First-principles data

Formula; Symmetry; Method; Result; lab value
WC-type tungsten mononitride; -; DFT-r2SCAN; "shear modulus 175.2 GPa; Young's modulus 459 GPa"; WN (phase not stated): Young's modulus = 390 GPa (single crystal)
La4Y7Mg7Zn2; P4mm; DFT-r2SCAN; calculated band-gap energy 0.0 eV; -
tetragonal YPt2Si2; P4/nmm; DFT-r2SCAN; bulk modulus B 167 GPa; -
tetragonal Mn2Ni4ZnAl; P4/mmm; DFT-r2SCAN; E_f -0.4 eV atom⁻¹; -